DFT results

compound	space group	case	theory	relative energy vs. the Immm ordering with 48% heteroatomic pairs [meV atom⁻¹]
Sc5In2N7	Immm	Immm order with 43% unlike pairs	PET-MAD-S 1.6 (machine-learned potential)	2.144